Computed values

| crystal | symmetry | system | theory | result |
|---|---|---|---|---|
| Ca2Nb2O7 | C2/m | (110) surface, 5.5 Å film | sX-LDA | computed direct band gap 5.225 eV |
| YFe$_6$Si$_6$ | P6/mmm, No. 191 | Sn replacing Si (Sn$_{Si}$) (site 2 of 3), 1 of 18 replaced | r2SCAN meta-GGA | density of states within about 0.4 eV of the Fermi energy 0.461 states/eV per atom; spin polarization P close to the Fermi level -16.75 %; cell spin magnetic moment 36.64 μ_B; maximum site-projected spin moment 2.286 μ_B |
| Ta10Ge7 | P-31m | (11-20) surface, 7.7 Å film | optB88-vdW | density of states within about 0.2 eV of the Fermi energy 0.525 states/eV per atom |
| CaY$_2$Ru(110) surface | P4/mmm, No. 123 | 9.6 Å slab | DFT (PBEsol) | density of states within about 0.2 eV of the Fermi energy 0.975 states/eV per atom |